Computed values

When the O_N-V_N complex in 2H-aluminum nitride (charge +1, spin 1/2, about Cs symmetry, nucleus: Al with 3 N at 1.88 to 1.92 Å, 2.92 Å from the atom with the most spin) is calculated with PBEsol on HSE06 geometries, the ²⁷Al quadrupolar coupling constant is 8.99 MHz and the integrated spin magnetization in the atom's Voronoi volume is 0.099 electrons.
We ran DD-PBE0 on HSE06 geometries on the C_O-N_O complex in corundum (alumina) (charge +1, spin 1, about C1 symmetry, nucleus: Al with 5 O at 1.84 to 2.00 Å and 1 C at 2.14 Å, 2.14 Å from the atom with the most spin) (remark: the ground state is unsure; the sign means little, as η is near 1) and found that its ²⁷Al quadrupolar coupling constant is 3.03 MHz.